Calculated properties

| Formula | Space group | Case | Theory | Result |
|---|---|---|---|---|
| AlSb | F-43m | C on Sb's site at the Sb core of the 30° Shockley partial, Burgers vector 1/6⟨112⟩, line along ⟨110⟩, glide plane (111), core structure: glide set, with its core atoms paired along the line, one defect per 17.5 Å of line | r²SCAN | nearest-neighbor distance of C at the dislocation core, charge state -1 2.01 Å; Löwdin atomic charge of C at the dislocation core (defect charge state -1) -1.04 e; distance of the lowest-energy site from the dislocation core centre, charge state -1 4.8 Å; excess Voronoi volume of its most stable site in the clean dislocation core, for charge state -1 -4.5 % |
| AlN | #186 | C on Al's site at the threading mixed (a+c) dislocation, slip vector 1/3⟨11-23⟩, slip plane (1-100), line sense [0001], minimum-energy core found, single defect in a cell 10.0 Å long along the line | r²SCAN | nearest-neighbor distance of C in bulk, q = +1 1.57 Å; Löwdin charge of C in the bulk, charge state +1 0.46 e |